Calculated properties

r2SCAN gives Co$_{5}$La$_{12}$Sn (Immm, no. 71) a N(E$_{F}$) of 0.67 per eV per atom.
r2SCAN predicts that CuScYZn (F-43m, no. 216) has a N(E$_{F}$) of 0.71 per eV per atom.
r2SCAN gives Ca2RhGe (Amm2) a N(E$_{F}$) of 0.52 per eV per atom.
r2SCAN gives Fe$_{15}$GaGe$_{4}$ (P4/mmm, no. 123) a N(E$_{F}$) of 0.38 per eV per atom.